First-principles data

Within r2SCAN+U+rVV10, Cs2HgFeBr6 in I4/mmm is found to have an E_form of -1.25 eV per atom.
Within r2SCAN+U, PtCrSbO6 in P42nm is found to have a ⟨q_Bader⟩(Pt) of 1.73 e, a ⟨q_Bader⟩(Cr) of 1.94 e, a ⟨q_Bader⟩(Sb) of 3.08 e and a ⟨q_Bader⟩(O) of -1.13 e.
Cs2Cu3MnF12 in R-3m was studied in r2SCAN+U, where its mean Bader basin volume V_Bader of Cs equals 37.5 Å3, its mean Bader basin volume V_Bader of Cu equals 9.0 Å3, its mean Bader basin volume V_Bader of Mn equals 6.2 Å3 and its mean Bader basin volume V_Bader of F equals 14.3 Å3.
Pd6Zn2P in P-62m was studied in r2SCAN meta-GGA, where its optical dielectric constant (real part, 633 nm) equals -4.4 and its dielectric loss factor ε″ at 633 nm wavelength equals 14.
Within r2SCAN+rVV10, Cs2PdBr2Cl2 in Cmmm is found to have a volume per atom of 37.9 Å³ per atom.
YZrCu in Cmcm was studied in r2SCAN meta-GGA, where its Im ε_inter at ħω = 3 eV equals 9.9 and its Im ε_inter at ħω = 5 eV equals 8.1.
Within r2SCAN meta-GGA, Y4Pd in I-42d is found to have a minimum Y–Pd interatomic distance of 2.74 angstrom.
VIrSi in Pnma was studied in r2SCAN meta-GGA, where its compression modulus equals 211 GPa.
Within r2SCAN+rVV10 shifted to the HSE06 gap, K3IrCl7 in Cm is found to have a computed absorption edge offset above Eg of 0.09 eV, a direct optical absorption onset E_onset at 10 μm⁻¹ of 1.41 eV, an α at 589 nm (direct transitions only) of 0.40 per μm and a η_max of an ideal 0.5 μm thick solar cell (direct transitions only) of 28.4 %.
HfCr2CP in Cmcm was studied in r2SCAN meta-GGA, where its plasma energy equals 2.28 eV, its √⟨v_F²⟩ equals 2.45 ×10⁵ m/s, its ρ0 × λ equals 24.7 ×10⁻¹⁶ Ω m², its smallest intraband plasma frequency equals 2.06 eV, its max. plasma freq. equals 2.63 eV and its ρλ product along the best axis equals 18.8 ×10⁻¹⁶ Ω m².
Within r2SCAN meta-GGA, Fr3AuSn4 in Pmmn is found to have an E above hull of 0.0 meV per atom, a density ρ of 6.09 g cm⁻³ and a formation energy with SOC of -0.379 eV per atom.
Sr2Sc2Bi2S in I4/mmm was studied in r2SCAN+rVV10 (remark: metallic, and in good metals electrons carry most of the heat), where its bulk/shear modulus ratio equals 2.00, its longitudinal wave velocity equals 3.78 km/s, its transverse elastic wave velocity vt equals 2.07 km/s, its Debye velocity equals 2.31 km/s, its Debye temperature θD equals 223 K and its minimum phonon thermal conductivity equals 0.46 W/m-K.
Within r2SCAN meta-GGA, Ta3V2Mo3 in Immm is found to have a modulus of rigidity (G) of 86.1 GPa, a Young's modulus of 229 GPa, a ν of 0.33, a density ρ of 12.2 g cm⁻³, a bulk modulus under hydrostatic loading of 224 GPa and an elastic anisotropy index Aᵁ of 0.29.
Within r2SCAN meta-GGA, La7Rh4Pt in Cm is found to have a mean Bader basin volume V_Bader of La of 25.3 Å3, a mean Bader basin volume V_Bader of Rh of 31.8 Å3 and a mean Bader basin volume V_Bader of Pt of 33.5 Å3.
Within r2SCAN meta-GGA, TiCoAl in Pnma is found to have an unscreened plasma energy of the conduction electrons of 2.67 eV, a lowest unscreened intraband plasma energy over electric-field directions of 2.28 eV, a first (lowest) plasmon energy of 17.07 eV, a plasmonic quality factor −ε1/ε2 at 633 nm of 0.08, a total solar absorptance of an opaque surface of 40 % and a daylight transmission at 10 nm thickness of 18 %.
Within GW (G0W0 from r2SCAN), LaMg3As3 in P63/mmc is found to have a computed energy band gap of 1.46 eV.
LaPdSbO6 in P-31c was studied in HSE06 hybrid DFT, where its computed minimum vertical gap between the valence and conduction bands equals 3.64 eV, its computed energy gap including spin-orbit interaction equals 3.62 eV and its computed lowest direct bandgap including spin-orbit interaction equals 3.63 eV.
Within r2SCAN+U, KFeTeO6 in P312 is found to have a mh (∥ ab) of 7.9 m0 and a hole eff. mass (c direction) of 21 m0.
NaNbN2 in R-3m was studied in r2SCAN meta-GGA, where its number of electrons in occupied 4d states per Nb atom equals 2.8, its normalized first moment of the occupied Nb 4d projected density of states about the VBM equals -3.76 eV, its number of electrons in occupied 2p states per N atom equals 4.2 and its normalized first moment of the occupied N 2p projected density of states about the VBM equals -2.60 eV.
Cs2Mg3I8 in C2/m was studied in r2SCAN+rVV10, where its mean Bader basin volume V_Bader of Cs equals 40.1 Å3, its mean Bader basin volume V_Bader of Mg equals 6.6 Å3 and its mean Bader basin volume V_Bader of I equals 52.0 Å3.
Within r2SCAN+rVV10, W2MoTe2Se4 in P3m1 is found to have a mh (∥ ab) of 0.58 m0.
HgZnGeS4 in I-4 was studied in r2SCAN meta-GGA, where its volume per atom equals 22.5 Å³ per atom.
Tl2HgGeTe4 in I-42m was studied in r2SCAN+rVV10, where its conduction-band effective mass equals 0.16 m0.
Zr3Pd in Cmcm was studied in r2SCAN meta-GGA, where its mean Bader basin volume V_Bader of Zr equals 20.0 Å3 and its mean Bader basin volume V_Bader of Pd equals 24.6 Å3.